Computed values

* tetragonal ZrWIr6 (space group #123): PET-OMat-S (machine-learned potential) bulk modulus B 296 GPa